DFT results

clean Ge(100)-p(2×2) buckled-dimer surface after addition of 6.3 Cl atoms per nm², recoil ejection of Cl from the surface, PKA: outermost Cl with 1 Cl–Ge bond to the surface, direction: outward normal, cell: 1.28 nm², temperature: 0 K; r2SCAN (remark: Bader's method divides the host's own bonds unreliably); avg. Bader charge (bonded Ge neighbors, pre-kick): 0.48 e